compound; space group; system; functional; remark; result
diantimony trisulfide; C2/m; Sb-on-S antisite (Sb_S), Wyckoff 4i, at 0.13 0 1.07 in direct coordinates; r2SCAN+rVV10 with HSE06 band edges; further charges may be stable; "transition level above valence band (+1/-1) 0.82 eV; transition level below conduction band (+1/-1) 0.79 eV"
Hf3SnO8; P2; interstitial Hf; r2SCAN with HSE06 band edges; further charges may be stable; "transition level above valence band (+4/+2) 2.99 eV; transition level below conduction band (+4/+2) 2.52 eV"
ordered AgAlTe1.5Se0.5; C2; Se-on-Al antisite (Se_Al); r2SCAN+rVV10 with HSE06 band edges; -; "transition level above valence band (0/-1) 0.85 eV; transition level below conduction band (0/-1) 1.22 eV; transition level above valence band (-1/-2) 1.66 eV; transition level below conduction band (-1/-2) 0.41 eV; transition level above valence band (-2/-3) 1.69 eV; transition level below conduction band (-2/-3) 0.38 eV"
wurtzite aluminium nitride; P63mc; substitutional B impurity at the Al site neighboring a N vacancy (B_Al–V_N); hybrid DFT (HSE06); "B_Al–v_N(-3) can rearrange into a lower defect; B_Al–v_N can rearrange into a lower defect"; "transition level above valence band (-1/-3) 5.51 eV; transition level below conduction band (-1/-3) 0.09 eV"
Li5TaO5; C2/m; interstitial O; r2SCAN with HSE06 band edges; -; "transition level above valence band (+2/+1) 0.76 eV; transition level below conduction band (+2/+1) 4.61 eV; transition level above valence band (+1/0) 1.14 eV; transition level below conduction band (+1/0) 4.23 eV; transition level above valence band (0/-1) 1.38 eV; transition level below conduction band (0/-1) 3.98 eV"
Ti3GeO8; C222; substitutional Cl impurity at the O site (Cl_O), Wyckoff position 8l (0.25, 0.46, 0.75); r2SCAN with HSE06 band edges; further charges may be stable; "transition level above valence band (+1/0) 3.67 eV; transition level below conduction band (+1/0) 0.29 eV"
SbOF3; P-1; interstitial H atom (H_i); hybrid DFT (HSE06); -; "transition level above valence band (+1/-1) 3.65 eV; transition level below conduction band (+1/-1) 1.25 eV"
AgCuZnSnSe4; I-4; Al on Sn's site; hybrid DFT (HSE06); -; "transition level above valence band (0/-1) 0.03 eV; transition level below conduction band (0/-1) 0.76 eV"
ordered Ga0.25Al1.75O3; R-3; Al vacancy (V_Al), 18f site at (0.0, 0.5, 0.15); hybrid DFT (HSE06); -; "transition level above valence band (-1/-2) 1.90 eV; transition level below conduction band (-1/-2) 5.55 eV; transition level above valence band (-2/-3) 2.40 eV; transition level below conduction band (-2/-3) 5.05 eV"
β-stannous selenide; -; Sn self-interstitial (Sn_i); DD-RSH-CAM; "further charges may be stable; By its imaginary polar vibration the perfect crystal would distort at 0 K, and these numbers are for the undistorted form"; "transition level above valence band (+2/+1) 0.33 eV; transition level below conduction band (+2/+1) 0.00 eV; transition level above valence band (+1/0) 0.33 eV; transition level below conduction band (+1/0) 0.00 eV"
bixbyite In2O3; Ia-3; N on O's site next to interstitial H; hybrid DFT (HSE06); "N_O–H_i(+6) is lower with its parts further apart; N_O–H_i(+6) may not be converged; N_O–H_i(+4) may not be converged; the host may rearrange around N_O–H_i(+6)"; "transition level above valence band (+6/+4) 0.29 eV; transition level below conduction band (+6/+4) 2.32 eV"
AgMgAsO4; I-4; N on O's site; hybrid DFT (HSE06); further charges may be stable; "transition level above valence band (0/-1) 2.13 eV; transition level below conduction band (0/-1) 1.38 eV"